Computed values

crystal; symmetry; case; method; remark; result
monoclinic HfO₂; -; complex formed by tin at the hafnium position and interstitial copper (Sn_Hf–Cuᵢ), charge 0, spin 1/2, about C1 symmetry, nucleus: Cu with 3 O at 1.97 to 2.03 Å, 1 Sn at 2.45 Å and 2 Hf at 2.75 Å, part of the defect, 2.45 Å from the atom with the most spin; PBEsol on HSE06 geometries; this charge is never the stable one; net spin on the atom (in its Voronoi cell) 0.099 electrons
clean Al(111) surface; -; "band of the antisymmetric Ru-C stretch of CH bonded to two C and Ru (mixed with the skeletal bend at CH bonded to two C and Ru; 2 modes per cell) at the reacting site after the step RuCp2 → Ru(C5H5)* + C5H5*, 1.1 nm² cell"; r2SCAN+rVV10; "such values missed their lab check in r2SCAN+rVV10; the product may have lower forms"; "harmonic wavenumber of the band's lowest mode 328 cm-1; harmonic wavenumber of the band's highest mode 339 cm-1"
hexagonal BN; -; complex formed by carbon at the boron position and interstitial hydrogen (C_B–Hᵢ), at the measured lattice, charge +1, spin 1/2, about C3v symmetry, nucleus: B with 3 N at 1.44 to 1.46 Å, 4.59 Å from the atom with the most spin, mean of 3 alike; hybrid DFT (HSE06); "this charge is never the stable one; in a test radical the isotropic part was over 25% off the all-electron value"; "principal ¹¹B hyperfine value (smallest in size) -0.77 MHz; principal ¹¹B hyperfine value (middle in size) -1.83 MHz; principal ¹¹B hyperfine value (largest in size) -1.90 MHz; core-polarization part of the isotropic ¹¹B hyperfine coupling 0.18 MHz"
amorphous phase of In-Ga-Zn-O with 5:1:3 cation stoichiometry; -; O atom (bonded to 1 In and 3 Zn at 1.92 to 2.32 Å), defect-free, quenched sample 5; r2SCAN with semicore states; "such values missed their lab check; a learned potential made the glass"; quadrupole coupling C_Q of ¹⁷O -0.57 MHz
gaseous Si(OCH2CH3)(OCH3)3; -; -; ωB97X-D3(BJ); -; dipole moment 0.21 D
α-cristobalite SiO₂(101) surface with 4.9 single silanol groups/nm²; -; "reaction O-AlMe(OiPr)* + H2O → O-AlMe(OH)* + iPrOH (co-reactant's ligand exchange; following O-H* + AlMe2(OiPr) → O-AlMe(OiPr)* + CH4; the grafted Al is bonded to one O and one OH of the surface), 1.63 nm² cell"; r2SCAN+rVV10; -; "length of the new Al-O bond in the product 1.71 Å; length of the new H-O bond in the product 0.97 Å"
Ru(chd)(CO)2 adsorbed on Al/Ru-terminated RuAl(110); -; chd: 1,3-cyclohexadiene; rev-vdW-DF2; this method missed its lab check; formation energy (against Ru(s), CH4(g), H2O(g) and H2(g)) 7.06 eV
amorphous phase of In-Ga-Zn-O with 3:1:1 cation stoichiometry; -; "O atom (bonded to 2 In, 1 Ga and 1 Zn; 2.82 Å from the defect) at an O vacancy holding one H (charge -1; as H on metal; the missing O was bonded to 2 In and 2 Zn; nearest metals Zn at 1.7 Å, Zn at 1.9 Å, In at 2.4 Å, Zn at 2.5 Å and Ga at 3.2 Å)"; HSE06 on r2SCAN geometries; "such values missed their lab check; a learned potential made the glass; it may ionize in a larger cell; metals trap two of the electrons, and in HSE06 such forms are almost never as stable as charge +1; includes a lasting rearrangement of the glass"; quadrupole coupling C_Q of ¹⁷O -2.73 MHz
MgO; Fm-3m; N on O's site next to Ti on Mg's site, charge +2, spin 1/2, about C2v symmetry, nucleus: Mg with 5 O at 2.06 to 2.10 Å and 1 N at 2.25 Å, 2.25 Å from the atom with the most spin; hybrid DFT (HSE06); -; "quadrupole coupling eQVzz/h of ²⁵Mg 1.29 MHz; field-gradient asymmetry η 0.18; net spin on the atom (in its Voronoi cell) -0.003 electrons; net s spin on the atom (in its PAW sphere) -0.001 electrons; net p spin on the atom (in its PAW sphere) -0.001 electrons"
rutile TiO2; P42/mnm; Fe on Ti's site, charge -1, spin 5/2, about D2h symmetry; hybrid DFT (HSE06); -; "net spin on all the Fe atoms 4.29 electrons; net spin on all the O atoms 0.62 electrons; net spin on all the Ti atoms 0.09 electrons"
θ-Al₂O₃; -; complex formed by interstitial hydrogen and interstitial hydrogen (Hᵢ–Hᵢ), charge -1, spin 1/2, about C1 symmetry, nucleus: O with 3 Al at 1.77 to 1.88 Å, 2.26 Å from the atom with the most spin; PBEsol on HSE06 geometries; this charge is never the stable one; "isotropic ¹⁷O hyperfine coupling a -36.0 MHz; axial ¹⁷O hyperfine coupling b (A∥ = a + 2b) -6.81 MHz; quadrupole coupling eQVzz/h of ¹⁷O 2.71 MHz; net spin on the atom (in its Voronoi cell) 0.042 electrons"
ferroelectric o-phase (Pca21) Hf₀.₅Zr₀.₅O₂ (001) layer between two grounded Mo (110) contacts; -; 8 cation planes thick, ordered alloy, bcc Mo strained to fit the film, abrupt single-domain model, polarization counted from cubic fluorite, with Sc in place of all the outermost cations and 1/2 O removed for each outermost cation at its top interface, polarized away from the top interface; PBEsol on r2SCAN+rVV10 geometries; the same calculation in HSE06 missed its lab check; "electron barrier (interface that the polarization points away from) 2.25 eV; electron barrier (interface that the polarization points toward) 1.27 eV; hole barrier (interface that the polarization points away from) 1.77 eV; hole barrier (interface that the polarization points toward) 2.75 eV"
HfZrO4; Pc; Al on Zr's site next to Ti on Hf's site, polar orthorhombic phase, Hf and Zr in alternate (001) planes, charge 0, spin 1/2, about C1 symmetry, nucleus: Hf with 7 O at 2.00 to 2.31 Å, 2.31 Å from the atom with the most spin; hybrid DFT (HSE06); "a lower, rearranged state exists; the isotropic part lacks core polarization"; "principal ¹⁷⁷Hf hyperfine value (smallest in size) -12.2 MHz; principal ¹⁷⁷Hf hyperfine value (middle in size) -12.7 MHz; principal ¹⁷⁷Hf hyperfine value (largest in size) -13.2 MHz"
second transition state in the aqueous oxidation of the Si-Ge bond of SiH(GeH3)(OH)-GeH3 (a cluster model of SiGe) by peracetic acid with HF; -; "3 further explicit waters, etchant at 1 mol/L, its parts already together, multistep oxidation; at this point: Ge-O forms, Si-Ge breaks, O-O breaks and 2 H transfers"; B3LYP-D4/C-PCM; -; "Si-Ge distance (bond to the leaving group) 2.483 Å; magnitude of the imaginary frequency 414 cm-1"
loss of one H atom from adsorbed CH₃OH to the Rh(111) surface, leaving CH₂OH* and H*, at a PF₃ precoverage of 3.0 per nm²; -; 1.01 nm² cell; rev-vdW-DF2; "this method missed its lab check on clean surfaces' barriers; any barrier to entering the layer is left out"; energy of the transition state relative to the gas-phase reactant -0.11 eV
1 ML H(fcc)/Ru(0001); -; "surface Ru atom (bonded to 3 H and 9 Ru, and to Al of the adsorbate; 0.1 Å above the adsorbate-free surface's top heavy atom) beside intact adsorbed AlMeCl2, coverage 0.99 per nm²"; RPBE ΔSCF on r2SCAN+rVV10 geometries; its lab check passed, but had no case like this; "core-level Ru 3d5/2 binding energy (from the Fermi level, calibrated to one measured line) 279.77 eV; core-level Ru 3d5/2 binding-energy shift (relative to the substrate's own line) -0.22 eV"
β-Si3N4; P63/m; C on Si's site next to Ti on Si's site, charge 0, atom: C with 4 N at 1.47 to 1.55 Å, part of the defect; r2SCAN ΔSCF; such values missed their lab check; "core-level C 1s binding-energy shift (relative to C on Si's site at charge 0) -0.15 eV; initial-state part of the C 1s shift (relative to C on Si's site at charge 0) -0.17 eV; final-state (screening) part of the C 1s shift (relative to C on Si's site at charge 0) 0.02 eV"
otherwise H-terminated Si(110); -; band of the bend of SiH bonded to three Si (4 modes per cell) beside the reacting site before the step SiH2Cl2(g) → SiHCl2* + H* (at two bonded surface atoms (bare Si and bare Si)), 1.3 nm² cell; r2SCAN+rVV10; not checked against measurements; infrared intensity (per cell, field normal to the surface) 2.5 km/mol
bare Ir(111) surface; -; ordered monolayer of the phosphonic acid C7H9O3P (R-PO(OH)2 → RPO3H* + ½ H2, R = benzyl), 4.49 molecules per nm², 2 per cell; optB88-vdW on rev-vdW-DF2 geometries; "not checked against measurements; noisy by about 0.05 eV"; work function of the uncoated surface 5.77 eV
amorphous Ga2O3; -; reaction Ga-O + H2 → Ga-H + H-O of one molecule with one Ga-O bond, at one 1.87 Å bond picked as typical, with the attacked Ga bonded to 4 O, and the leaving O to 3 Ga at angles of 111° and 121° to the bond; PBE0-D3(BJ) on r2SCAN+rVV10 geometries; a learned potential made the glass; "calculated gap of the cell at Γ (before the molecule comes) 4.58 eV; calculated gap of the cell at Γ (with the molecule beside it, before it reacts) 4.60 eV"
a-InGaZnO₄ (6.9 OH/nm²); -; band of the antisymmetric deformation of CH3 bonded to Al (2 modes per cell) at the reacting site after the step O-H* + O-AlMe2* → (O)2AlMe* + CH4 (earlier: AlMe3 monomer binds at O-H and loses Me as CH4), 1.2 nm² cell; rev-vdW-DF2; "such values missed their lab check in r2SCAN+rVV10; one small patch, and a learned potential made the glass; the product may have lower forms"; harmonic wavenumber (intensity-weighted mean) 1397 cm-1
a single Mg adatom on Ge(100)-(2×1), with one H on each dimer atom; -; -; transition-state theory on HSE06//r2SCAN+rVV10 with r2SCAN+rVV10's prefactor; the same calculation in r2SCAN+rVV10 missed its lab check on barriers; rate per path of hopping in the easiest direction (25 °C) 1e+11 s⁻¹
amorphous In-Zn oxide (In:Zn = 1:2); -; "Zn atom (bonded to 5 O; 3.23 Å from the defect) at an O vacancy (charge 0; the missing O was bonded to 2 In and 1 Zn; nearest metals In at 1.6 Å, Zn at 1.6 Å, In at 2.1 Å, Zn at 2.9 Å and Zn at 3.2 Å)"; DFT (r2SCAN); "such values missed their lab check; a learned potential made the glass; the sign means little, as η is near 1"; "quadrupole coupling C_Q of ⁶⁷Zn 14.7 MHz; field-gradient asymmetry η 0.90"
In-Ga-O in the amorphous phase (In:Ga at. ratio 2:1); -; "O atom (of a hydroxyl; neighbours In at 2.17 Å (which has 6 O), In at 2.20 Å (6 O), In at 2.27 Å (6 O); H at 0.974 Å; 0.97 Å from the defect) at an O vacancy holding two H (charge +2; as one H on metal and a hydroxyl; the missing O was bonded to 1 In and 2 Ga; nearest metals Ga at 2.0 Å, Ga at 2.1 Å, In at 2.4 Å, In at 3.0 Å and Ga at 3.7 Å)"; LAK on r2SCAN geometries; "such values missed their lab check; a learned potential made the glass"; "quadrupole coupling C_Q of ¹⁷O -5.97 MHz; field-gradient asymmetry η 0.33"
the reaction Al(CH3)3* → Al(CH3)2* + CH3* on Al-terminated Al3Ti(110) precovered with 17.1 Al per nm²; -; 1.4 nm² cell; RPBE//rev-vdW-DF2; this method puts whole depositions too far uphill; reaction energy (each species adsorbed separately) -0.20 eV
Mo(110), with half a layer of O in threefold hollows (2×1); -; C atom (bonded to 2 F, and to 2 Mo of the surface) of intact adsorbed CF2, coverage 0.89 per nm²; r2SCAN ΔSCF on r2SCAN+rVV10 geometries; its lab check passed, but had no case like this; core-level C 1s binding energy (from the Fermi level, calibrated to one measured line) 286.01 eV
CuI surface with (110) orientation; -; reaction Cu(PMe3)* + I* → Cu vacancy + CuI(PMe3)(g) at a top Cu atom (originally bonded to 3 I), 1.52 nm² cell; RPBE//r2SCAN+rVV10; "not checked against measurements; includes a rearrangement of the surface; the vacancy's form may be peculiar to r2SCAN+rVV10"; desorption energy of the etch product 0.31 eV
SiFI* → SiI* + F* on Si-terminated HfSi(210) (b < c < a); -; -; harmonic transition-state theory on optB88-vdW//rev-vdW-DF2; the same calculation in rev-vdW-DF2 missed its lab check on barriers; "log10 of the forward rate constant in s⁻¹ (200 °C) 10.3; log10 of the forward rate constant in s⁻¹ (300 °C) 10.8; log10 of the forward rate constant in s⁻¹ (400 °C) 11.1; log10 of the backward rate constant in s⁻¹ (300 °C, per site at unit coverages) 7.6"
antipolar Pbca ZrO₂ (201) slab in vacuum (12 cation layers); -; indexed on a 10.1 × 5.3 × 5.1 Å cell, bare; one-shot HSE06 on r2SCAN+rVV10 orbitals and geometries; "not checked against measurements; the k-mesh can miss a band edge"; "ionisation energy (mean of both faces) 6.83 eV; electron affinity (mean of both faces) 1.58 eV; calculated band gap (counting any surface states) 5.25 eV"
amorphous In-Ga-Zn oxide (In:Ga:Zn = 2:3:1); -; "In atom (neighbours O at 2.12, 2.15, 2.15 and 2.30 Å; H at 1.82 Å; nearest metal Zn at 3.04 Å; 1.82 Å from the defect) at interstitial H (charge -1; as H on metal; nearest metals In at 1.8 Å, Ga at 1.9 Å, In at 2.5 Å, Zn at 2.6 Å and In at 3.2 Å)"; LAK on r2SCAN geometries; "such values missed their lab check, which had only other elements; a learned potential made the glass; usually not the lowest form at this charge"; "quadrupole coupling C_Q of ¹¹⁵In 259 MHz; field-gradient asymmetry η 0.40"
orthorhombic Hf₀.₅Zr₀.₅O₂(100) film on an amorphous SiO₂ substrate; -; "O atom (bonded to 1 Si at 1.58 Å and 1 Hf at 2.07 Å with an angle of 97°; 4.7 Å from the defect's centre; 0.5 Å into the amorphous SiO2 from the interface) at an O vacancy (charge 0; 3.0 Å into the orthorhombic Hf0.5Zr0.5O2 from the interface) in a stack"; r2SCAN ΔSCF on HSE06 geometries; "atoms' shifts narrowly missed their lab check; one small model of the interface; the alloy is an ordered stand-in; includes this model's interface dipole"; core-level O 1s binding-energy shift (relative to the mean line inside the orthorhombic Hf0.5Zr0.5O2 without the defect) -0.13 eV
Al1 As8 Ga7; F-43m; strontium at the aluminum position (Sr_Al), an ordered alloy; DD-RSH-CAM; "a further charge may be stable; this method missed its lab check"; "highest stable charge 0.00 e; lowest stable charge -1 e"